{"formula": "bcc iron", "sg": "#229", "xc": "EAM (force field)", "longitudinal acoustic velocity (polycrystalline average) [km s⁻¹]": 5.995, "transverse acoustic velocity vT in polycrystalline form [km s⁻¹]": 3.204, "Debye characteristic temperature from elastic data [K]": 470.1, "experiment": "longitudinal speed of sound = 5940 m/s, or 5.94 km/s (298 K), transverse speed of sound = 3.25 km/s, Debye temperature = 453 K (calorimetric, fit to whole heat capacity curve)"}
{"formula": "SnF4 (tin tetrafluoride)", "sg": "#139", "case": "two-dimensional crystal, 1L nanosheet", "xc": "HSE06@PBE", "ionization potential [eV]": 12.56}